| Crystal | Case | Functional | Remark | Result |
|---|---|---|---|---|
| CuAu-I ordered GaInAs2 | silver-on-gallium substitution, In and Ga in alternate (001) planes (the real alloy is mostly random), charge -2, atom: Ga with 4 As at 2.41 to 2.50 Å, 4.2 Å from the defect | PBEsol ΔSCF on r2SCAN geometries | such values missed their lab check, which had only other elements; one k-point can split like atoms by about 0.3 eV | core-level Ga 2p binding-energy shift (relative to the perfect crystal) -0.51 eV |
| SiGe (F-43m) with Zn on 1.56% of the Ge sites (3.7×10²⁰ cm⁻³) | ordered alloy, periodic array of neutral dopants, at the undoped r2SCAN lattice, no spin-orbit coupling | LAK on r2SCAN geometries | not checked against measurements | shift of the valence band edge on doping (aligned at the host's cores) 0.189 eV; spectral weight kept by the valence band edge 78 %; share of the valence band edge on Zn 6.8 %; shift of the conduction band edge on doping (aligned at the host's cores) 0.043 eV; spectral weight kept by the conduction band edge 99 %; share of the conduction band edge on Zn 0.4 % |
| SiCl4 adsorbed on Si-terminated NbSi2(10-12) with 13.7 × 10¹⁴ atoms/cm² of predeposited Si | 1.53 nm² surface supercell | r2SCAN+rVV10//rev-vdW-DF2 | the same calculation in rev-vdW-DF2 missed its lab check on clean surfaces; the layer has a lower arrangement that the search missed | adsorption energy (negative if bound) -0.45 eV; change in adsorption energy from the clean surface (positive if weaker) -0.04 eV |
| P solute atom at the [1-10]-axis Σ3 symmetric tilt CSL boundary on the (112) plane of bcc W | one impurity atom per 0.74 nm² | r²SCAN | not checked against measurements | free-surface segregation energy from a substitutional site in bulk W (negative if bound) (solute at its most stable site on either fracture surface) -3.93 eV |